Crystal; Space group; Case; Theory; Remark; E_vac − E_VBM [eV]
MgGePAs; R3m; (11-20)-oriented surface, 4.0 Å thick layer; DFT-PBEsol; -; 5.54
Ga3AsSb2; Imm2; (010)-oriented surface, 6.3 Å thick layer; DFT (r2SCAN); -; 5.02
Bi2InSbTe6; -; neutral point defect Sb(Te) (next to 1 Bi and 2 In) in a sheet, 20 atoms per supercell; PBE0@PBE; doubtful; 5.67
InGa5As6; P31m; (10-10) surface, 18.2 Å film; HSE06@PBE; -; 5.23
HfSSe; P3m1; atomically thin sheet, 3-layer; MS2; doubtful; 5.90
B2NP; P3m1; (11-20) surface, 7.2 Å film; DFT-PBE; -; 4.93
zirconium(IV) oxide; P42/nmc; (100)-oriented surface, 9.0 Å thick layer; RPBE; -; 5.11
ordered In0.4Ga0.4Al0.2Sb; R3m; (11-20)-oriented surface, 4.5 Å thick layer; DFT-PBEsol; -; 4.94